Computed values

compound	case	theory	remark	Arrhenius activation energy of the reaction from the adsorbed state (250 °C) [eV]	log10 of the prefactor of the reaction from the adsorbed state in s⁻¹ (250 °C)	log10 of the rate constant of the reaction from the adsorbed state in s⁻¹ (250 °C)	log10 of the reverse rate constant in s⁻¹ (250 °C)	log10 of the reaction probability per collision (250 °C)
amorphous SiO2 with 4.1 OH per 100 Å² of surface	reaction O-H* + Si(nPr)(OMe)3 → O-Si(nPr)(OMe)2* + MeOH (Si(nPr)(OMe)3 = trimethoxy(propyl)silane), in-plane cell area 1.45 nm², pressure of the gas 10 Pa	transition-state theory on r2SCAN+rVV10	this method missed its lab check on sticking probabilities; one patch of a glass that a learned potential made; the slab has a lower form	1.30	12.0	-0.6	0.4	-8.4